Calculated properties

formula; method; remark; total activation energy for diffusion [eV]
Ru in bcc Mo (lattice diffusion); DFT-PBEsol; the same calculation in r2SCAN missed its lab check; 3.76